First-principles data

crystal  space group  system  method  average lateral strain [%]
ordered Cs$_{0.5}$Na$_{0.5}$CdSb  No. 164  +1.5% axial strain in the [1$\bar{1}$00] direction  r2SCAN  -0.510
Zr$_{3}$PtS$_{6}$Se$_{2}$  No. 166  +1.6% axial strain in the [0001] direction  HSE06  -0.307
1T-TaS$_{2}$  -  -2% axial strain in the [11$\bar{2}$0] direction  r2SCAN+D3(BJ)  0.431
stannite SnMnCu$_{2}$S$_{4}$  -  -1% axial strain in the [001] direction  PBEsol  0.390
Al$_{2}$CuCo  No. 139  -2% axial strain in the [110] direction  r2SCAN  0.755
Pt2Al3  P-3m1  +2.4% uniaxial strain along [0001]  r2SCAN  -0.618
NiCo$_{2}$HfSi$_{5}$  No. 156  -1.6% axial strain in the [0001] direction  r2SCAN  0.545
ordered SbGaS$_{0.5}$Se$_{2.5}$  No. 164  +0.5% axial strain in the [11$\bar{2}$0] direction  r2SCAN+D3(BJ)  -0.148
AlIn$_{5}$P$_{5}$Sb  No. 156  +2% axial strain in the [1$\bar{1}$00] direction  r2SCAN  -0.550
stannite-type CuMn2InSe4  I-42m  -0.5% uniaxial strain along [110]  HSE06  0.149
ordered Sn$_{0.5}$Si$_{0.125}$Ge$_{0.375}$  No. 160  -0.75% axial strain in the [0001] direction  r2SCAN  0.161
IrY$_{6}$O$_{12}$  No. 148  +4.5% axial strain in the [0001] direction  r2SCAN  -1.153